Computed values

Task: estimate the r2SCAN+U result for monoclinic Ti₂VF₉ (space group P2/m).
Answer: formation enthalpy -3.51 eV per atom

Task: estimate the r²SCAN result for orthorhombic Ta₇Ni₇B₂P₅ (space group Amm2).
Answer: formation enthalpy -0.74 eV per atom

Task: estimate the r²SCAN result for tetragonal TiCoPd₂ (space group P4/mmm) (spin-restricted).
Answer: formation enthalpy -0.35 eV per atom

Task: estimate the r2SCAN+D4 result for monoclinic (N₂H₄)(As₄S₄) (space group C2).
Answer: formation enthalpy -0.13 eV per atom

Q: What does r²SCAN give for GdMg2Cu3 (space group P4/mmm)?
A: The formation enthalpy is -0.05 eV per atom.

Experiment gives LiOH (P4/nmm) a formation enthalpy of -485 kJ/mol (tetragonal).
Q: What does r2SCAN+D4 give for LiOH (space group P4/nmm)?
A: The formation enthalpy is -1.66 eV per atom.

Task: estimate the r2SCAN+rVV10 result for TlAg2PS4 (space group I-42m).
Answer: formation enthalpy -0.35 eV per atom

Task: estimate the r2SCAN+rVV10 result for KBaAs (space group P63/mmc).
Answer: formation enthalpy -1.01 eV per atom

Task: estimate the r²SCAN result for triclinic Zn₃VSiN₅ (space group P1).
Answer: formation enthalpy -0.71 eV per atom

Task: estimate the PBE result for orthorhombic Cs₂ScInSe₄ (space group Fddd).
Answer: formation enthalpy -1.24 eV per atom

Task: estimate the r2SCAN+rVV10 result for monoclinic AcSn₂Br₇ (space group P2₁).
Answer: formation enthalpy -1.43 eV per atom

Q: What does r2SCAN+rVV10 give for Li2AgBiI6 (space group C2)?
A: The formation enthalpy is -0.77 eV per atom.

Task: estimate the PBE result for orthorhombic ZrB (space group Pnma).
Answer: formation enthalpy -0.69 eV per atom

Q: What does r2SCAN+D4 give for orthorhombic Si₂H₅Cl (space group Cmc2₁)?
A: The formation enthalpy is -0.20 eV per atom.

Q: What does r²SCAN give for Li2MgSi (space group P63mc)?
A: The formation enthalpy is -0.28 eV per atom.

Q: What does r²SCAN give for cubic K₂LiScH₆ (space group Fm3̄m)?
A: The formation enthalpy is -0.39 eV per atom.

Q: What does r²SCAN give for rhombohedral CaPb₂WO₆ (space group R3)?
A: The formation enthalpy is -2.18 eV per atom.

Q: What does r²SCAN give for Rb3Sc2CrO6 (space group C2/m)?
A: The formation enthalpy is -2.61 eV per atom.

Measurements on LiAlSiO4 (phase not stated) find a formation enthalpy of -2124.2 kJ/mol (298 K).
Task: estimate the r²SCAN result for orthorhombic LiAlSiO₄ (space group Pna2₁).
Answer: formation enthalpy -2.99 eV per atom

Task: estimate the r²SCAN result for cubic FeCoRhGe (space group F4̄3m).
Answer: formation enthalpy -0.26 eV per atom

Task: estimate the r²SCAN result for orthorhombic ordered NiSn₀.₂Si₀.₈ (space group Cmc2₁).
Answer: formation enthalpy -0.35 eV per atom

Task: estimate the r²SCAN result for ScMgCuHg (space group F-43m).
Answer: formation enthalpy -0.30 eV per atom

Task: estimate the r2SCAN+D4 result for monoclinic BiAl₂I₇ (space group P2₁/m).
Answer: formation enthalpy -0.60 eV per atom

Q: What does r²SCAN give for CsMnCu3Au4 (space group Cm)?
A: The formation enthalpy is -0.11 eV per atom.